## Br₄F₄Pb₃Sn [#8], -1.6% [010] uniaxial strain
rVV10 results
longest distance from Sn to its first shell of neighbours: 2.318 Å
mean transverse strain: 0.565 %

## Ag₂HgS₃SeSn [#8], -2% [010] uniaxial strain
DFT (r2SCAN) results
longest distance from Sn to its first shell of neighbours: 2.554 Å
mean transverse strain: 0.671 %

## Ag₂BaCaSn₂ [#44], (100) in-plane biaxial strain of -2.25%
DFT (r2SCAN) results
longest distance from Sn to its first shell of neighbours: 3.581 Å
strain normal to the (100) plane: 1.597 %

## Pb2GeSn [Pmm2], at 1.5 GPa
DFT (r2SCAN) results
longest distance from Sn to its first shell of neighbours: 2.856 Å
change in volume: -3.549 %

## SSnTe [#12], (100) in-plane biaxial strain of -0.8%
r2SCAN+rVV10 results
longest distance from Sn to its first shell of neighbours: 2.899 Å
strain normal to the (100) plane: 0.814 %

## SnGeSTe [Pm], -1% biaxial strain in the (100) plane
DFT (PBEsol) results
longest distance from Sn to its first shell of neighbours: 3.095 Å
strain normal to the (100) plane: 0.815 %

## CdSnZn2Te4 [C2/m], +2% biaxial strain in the (010) plane
DFT (r2SCAN) results
longest distance from Sn to its first shell of neighbours: 3.121 Å
strain normal to the (010) plane: -1.604 %

## Ag₂BaS₄Sn [#23], -2.4% [010] uniaxial strain
hybrid DFT (HSE06) results
longest distance from Sn to its first shell of neighbours: 2.394 Å
mean transverse strain: 0.770 %

## ordered Sn₀.₅Ge₀.₅O₂ [#47]
hybrid DFT (HSE06) results
longest distance from Sn to its first shell of neighbours: 2.065 Å

## HfO₄Sn [#65], at 9 gigapascals
DFT (r2SCAN) results
longest distance from Sn to its first shell of neighbours: 2.057 Å
change in volume: -3.710 %

## Ge₅P₆Sn [#8], at 1.5 gigapascals
r2SCAN+D3(BJ) results
longest distance from Sn to its first shell of neighbours: 2.598 Å
change in volume: -3.729 %

## α-O₄SnW
hybrid DFT (HSE06) results
longest distance from Sn to its first shell of neighbours: 2.380 Å

## Ba₂O₈Sn₃ [#12], (001) in-plane biaxial strain of +0.75%
hybrid DFT (HSE06) results
longest distance from Sn to its first shell of neighbours: 2.210 Å
strain normal to the (001) plane: -0.752 %

## CdPbSe₄Sn₂ [#10], -0.75% [100] uniaxial strain
DFT (r2SCAN) results
longest distance from Sn to its first shell of neighbours: 3.057 Å

## NbO₆SnTa [#8], (001) in-plane biaxial strain of +1%
hybrid DFT (HSE06) results
remark: doubtful: two programs disagree under PBEsol
longest distance from Sn to its first shell of neighbours: 2.960 Å

## NaSnBr3 [Cmc21], +0.5% biaxial strain in the (010) plane
r2SCAN+rVV10 results
longest distance from Sn to its first shell of neighbours: 3.284 Å
strain normal to the (010) plane: -0.464 %

## AsCd₂Sb₃Sn₂ [#5], +1.5% [100] uniaxial strain
DFT (r2SCAN) results
longest distance from Sn to its first shell of neighbours: 2.842 Å
mean transverse strain: -0.493 %

## S₂Se₂SnTi [#6], at 6 gigapascals
r2SCAN+D3(BJ) results
longest distance from Sn to its first shell of neighbours: 2.643 Å
change in volume: -12.10 %

## ordered Sn₀.₅Ge₀.₅ [#51]
DFT (r2SCAN) results
longest distance from Sn to its first shell of neighbours: 2.784 Å

## TiSn2Se6 [C2/m], -2% biaxial strain in the (001) plane
r2SCAN+rVV10 results
longest distance from Sn to its first shell of neighbours: 2.761 Å

## PbSSeSn [#25], (100) in-plane biaxial strain of +1%
DFT (r2SCAN) results
longest distance from Sn to its first shell of neighbours: 3.361 Å
strain normal to the (100) plane: -0.638 %

## BaSnZnSb2 [Cmc21]
DFT (r2SCAN) results
longest distance from Sn to its first shell of neighbours: 2.991 Å

## SnSi2Ge3 [Cm], +2% biaxial strain in the (001) plane
DFT (r2SCAN) results
longest distance from Sn to its first shell of neighbours: 2.680 Å
strain normal to the (001) plane: -1.138 %

## HKSn [#40], (001) in-plane biaxial strain of -1%
hybrid DFT (HSE06) results
longest distance from Sn to its first shell of neighbours: 1.802 Å
strain normal to the (001) plane: 1.015 %